{"compound": "Ga dangling bond (backed by three N) with added Cl near the interface of SiO2 on the polar faces of GaN", "system": "Ga-face GaN(0001)/SiO2, interface no. 1, 0.7 Å on the GaN side", "method": "r2SCAN meta-GGA", "remark": "one site in one model; shallow levels aren't counted; a lower structure may be missing; the passivant also bonds to other atoms", "sole stable charge state within the GaN band gap [e]": 0.00}
{"compound": "N dangling bond (backed by three Ga) with added H near the interface of Al2SiO5 on GaN(0001)", "system": "N-face GaN(000-1)/Al2SiO5, interface no. 2, 1.2 Å on the GaN side", "method": "r2SCAN meta-GGA", "remark": "one site in one model; shallow levels aren't counted; a lower structure may be missing", "sole stable charge state within the GaN band gap [e]": 0.00}